Simulation summary

At the r2SCAN level, Sr3CaSiGeO8 (space group C2) shows a formation energy of -2.99 eV per atom.
At the r2SCAN level, Ta4CuAg2 (space group Cmmm) shows a density of 14.23 g/cm³, a mean distance to the nearest neighbour of 2.605 Å, a lattice constant a of 5.140 Å, a lattice constant b of 8.822 Å, a lattice constant c of 5.163 Å and a mean distance from the Ag site to its 12 nearest neighbours of 2.814 Å.
According to r2SCAN, Cs2SbOF5 (space group I4mm) has a density of 4.216 g/cm³, a mean distance to the nearest neighbour of 2.205 Å, a lattice constant a of 6.330 Å and a mean distance from the Sb site to its 6 nearest neighbours of 1.932 Å.
According to HSE12, Ca2HFCl2 (space group P-4m2) has a volume of 17.1 Å³ per atom.